At the PBEsol level, the W_Cr defect (site 1 of 2) in monoclinic Cr3Mn3O8 [C2/m] (1 out of 6) (remark: not the ground state; doubtful: the moment doesn't fit the electron count, so bands are partly filled on this k-mesh) shows a net spin moment of the cell of 40.12 μB and a largest spin moment on one atom of 3.935 μB.